Computed values

## Ta5Cr4Ru (P4/mmm)
r2SCAN meta-GGA results
volume: 15 Å^3/atom

## ZrVO<sub>4</sub> (C2/m)
r2SCAN+U results
V<sub>zz</sub> at the Zr nucleus: -4.72 ×10²¹ V/m²
EFG asymmetry parameter η at the Zr site: 0.43
Zr quadrupolar coupling magnitude: 20.1 MHz
max. NQR freq. (Zr): 5.83 MHz
V<sub>zz</sub> at the V nucleus: 5.54 ×10²¹ V/m²
EFG asymmetry parameter η at the V site: 0.51

## Ti8Cu3Zn (P4/mmm)
r2SCAN meta-GGA results
density of states at the Fermi energy: 0.51 per eV per atom

## Ta<sub>3</sub>W (Pm-3n)
r2SCAN meta-GGA results
remark: metallic, and in good metals electrons carry most of the heat
B/G ratio: 7.03
longitudinal acoustic velocity: 3.99 km s⁻¹
shear-wave speed c<sub>s</sub>: 1.38 km s⁻¹
average sound velocity: 1.57 km s⁻¹
Debye temperature: 179 K
κ<sub>ph</sub>,min: 0.55 W/(m K)

## KCaZnF6 (Imma)
r2SCAN meta-GGA results
CBM effective mass: 8.10 mₑ

## Pd<sub>5</sub>Pt<sub>2</sub>Zn (Pbam)
r2SCAN meta-GGA results
reflectance at 450 nm: 65 %
reflectance at 550 nm: 69 %
reflectance at 633 nm: 72 %
reflectance at 650 nm: 73 %

## Mo<sub>2</sub>Cr (P-3m1)
r2SCAN meta-GGA results
density of states at the Fermi energy: 0.32 per eV per atom

## SrPdF<sub>4</sub> (Fddd)
r2SCAN meta-GGA results
average atomic basin volume of strontium from Bader analysis: 16.5 Å3
average atomic basin volume of palladium from Bader analysis: 16.4 Å3
average atomic basin volume of fluorine from Bader analysis: 14.4 Å3

## Li2NiH6 (Fm-3m)
r2SCAN meta-GGA results
V<sub>zz</sub> at the Li nucleus: 0.00 ×10²¹ V/m²
V<sub>zz</sub> at the Ni nucleus: 0.00 ×10²¹ V/m²
V<sub>zz</sub> at the H nucleus: 1.15 ×10²¹ V/m²
EFG asymmetry parameter η at the H site: 0.00
H quadrupolar coupling magnitude: 0.080 MHz
max. NQR freq. (H): 0.060 MHz

## CoIr (I41/amd)
r2SCAN meta-GGA results
mean net atomic charge of Co from Bader analysis: 0.41 e
mean net atomic charge of Ir from Bader analysis: -0.41 e

## AgCu3Se3 (R-3)
r2SCAN meta-GGA results
V<sub>zz</sub> at the Se nucleus: -7.46 ×10²¹ V/m²
EFG asymmetry parameter η at the Se site: 0.41

## LaCr(PO<sub>4</sub>)<sub>2</sub> (P-3)
r2SCAN+U results
Cr quadrupolar coupling magnitude: 5.01 MHz
max. NQR freq. (Cr): 2.51 MHz
V<sub>zz</sub> at the P nucleus: -0.74 ×10²¹ V/m²
EFG asymmetry parameter η at the P site: 0.00

## Ta<sub>2</sub>Nb<sub>3</sub> (C2/m)
r2SCAN meta-GGA results
theoretical band-gap energy (incl. SOC): 0.00 eV

## YAu4Al3 (P4/mmm)
r2SCAN meta-GGA results
density of states at the Fermi energy: 0.45 per eV per atom

## Na<sub>3</sub>AgU<sub>2</sub>Se<sub>6</sub> (C2/m)
r2SCAN+rVV10 results
plasma frequency ω<sub>p</sub>: 0.38 eV
rms electron group velocity at E<sub>F</sub>: 1.09 ×10⁵ m/s
figure of merit ρ<sub>0λ</sub>: 390 ×10⁻¹⁶ Ω m²
minimum plasma frequency: 0.12 eV
highest plasma frequency ω<sub>p</sub> in any direction: 0.47 eV
ρ<sub>0λ</sub> along the best axis: 261 ×10⁻¹⁶ Ω m²

## Y<sub>2</sub>MnRh<sub>4</sub>P<sub>3</sub> (P-4m2)
HSE06 hybrid DFT results
theoretical band-gap energy: 0.0 eV